* Mg15Ga in P-6m2: r²SCAN 450 nm reflectance 90 %, 550 nm reflectance 90 %, 633 nm reflectance 90 %, 650 nm reflectance 90 %
* Ni5SnP in P4/mmm: r²SCAN 450 nm reflectance 49 %, 550 nm reflectance 56 %, 633 nm reflectance 60 %, 650 nm reflectance 61 %
* GaAuCa2 in P2_1/m: r²SCAN 450 nm reflectance 53 %, 550 nm reflectance 65 %, 633 nm reflectance 70 %, 650 nm reflectance 70 %
* Sn4Ni3 in R-3m: r²SCAN 450 nm reflectance 57 %, 550 nm reflectance 55 %, 633 nm reflectance 56 %, 650 nm reflectance 55 %
* ZrPd8Al2 in C2/m: r²SCAN 450 nm reflectance 56 %, 550 nm reflectance 54 %, 633 nm reflectance 54 %, 650 nm reflectance 54 %
* GaMoHf in Imma: r²SCAN 450 nm reflectance 56 %, 550 nm reflectance 55 %, 633 nm reflectance 57 %, 650 nm reflectance 57 %
* Ga9Pd3La in C2/m: r²SCAN 450 nm reflectance 63 %, 550 nm reflectance 66 %, 633 nm reflectance 68 %, 650 nm reflectance 68 %
* HfTa2Ga2 in P4/mbm: r²SCAN 450 nm reflectance 44 %, 550 nm reflectance 43 %, 633 nm reflectance 46 %, 650 nm reflectance 46 %
* PtNiVTa in Pmmm: r²SCAN 450 nm reflectance 52 %, 550 nm reflectance 60 %, 633 nm reflectance 64 %, 650 nm reflectance 64 %
* Al3Ga2Ba5Ge in P-6m2: r²SCAN 450 nm reflectance 47 %, 550 nm reflectance 52 %, 633 nm reflectance 51 %, 650 nm reflectance 52 %
* Ga7Cu5Sr in Imm2: r²SCAN 450 nm reflectance 68 %, 550 nm reflectance 71 %, 633 nm reflectance 71 %, 650 nm reflectance 71 %
* Ga5IrCa in P4/mmm: r²SCAN 450 nm reflectance 55 %, 550 nm reflectance 62 %, 633 nm reflectance 65 %, 650 nm reflectance 65 %
* AlNiCu2 in P4/mmm: r²SCAN 450 nm reflectance 50 %, 550 nm reflectance 51 %, 633 nm reflectance 54 %, 650 nm reflectance 56 %
* Ca3Pd4Sb4 in Immm: r²SCAN 450 nm reflectance 38 %, 550 nm reflectance 34 %, 633 nm reflectance 39 %, 650 nm reflectance 38 %
* Sr2PtCuIn4 in Amm2: r²SCAN 450 nm reflectance 54 %, 550 nm reflectance 54 %, 633 nm reflectance 54 %, 650 nm reflectance 54 %
* SrRhSn5 in P4/mmm: r²SCAN 450 nm reflectance 62 %, 550 nm reflectance 62 %, 633 nm reflectance 63 %, 650 nm reflectance 64 %
* GaAuLa4N in Cmcm: r²SCAN 450 nm reflectance 51 %, 550 nm reflectance 48 %, 633 nm reflectance 52 %, 650 nm reflectance 52 %
* Dy2NiSn6 in Cmmm: r²SCAN 450 nm reflectance 53 %, 550 nm reflectance 57 %, 633 nm reflectance 61 %, 650 nm reflectance 61 %
* Ag4MgSr2Ge3 in P-4m2: r²SCAN 450 nm reflectance 40 %, 550 nm reflectance 54 %, 633 nm reflectance 59 %, 650 nm reflectance 60 %
* La2Rh2AsPO2 in P4mm: r²SCAN 450 nm reflectance 36 %, 550 nm reflectance 40 %, 633 nm reflectance 34 %, 650 nm reflectance 32 %
* Ni2Ba2Ge2N in C2/m: r²SCAN 450 nm reflectance 41 %, 550 nm reflectance 45 %, 633 nm reflectance 47 %, 650 nm reflectance 48 %
* Sr2LiGe3 in Fmmm: r²SCAN 450 nm reflectance 40 %, 550 nm reflectance 40 %, 633 nm reflectance 39 %, 650 nm reflectance 38 %
* Sn4Ir4La3 in I-43m: r²SCAN 450 nm reflectance 49 %, 550 nm reflectance 50 %, 633 nm reflectance 54 %, 650 nm reflectance 54 %
* Sn2GaCa6 in P-62m: r²SCAN 450 nm reflectance 39 %, 550 nm reflectance 61 %, 633 nm reflectance 59 %, 650 nm reflectance 59 %